Calculated properties

Compound	Symmetry	Functional	Remark	Barrier to splitting gaseous H2 in r2SCAN [eV]	Barrier to splitting adsorbed H2 in r2SCAN [eV]	Transition-state energy for splitting H2 in r2SCAN [eV]	Energy of H2's fragments side by side in r2SCAN [eV]
orthorhombic CsTmZnTe₃ (011) surface	Cmcm, #63	DFT-r2SCAN	on (011), next to Te and Zn	1.11	1.31	1.11	1.01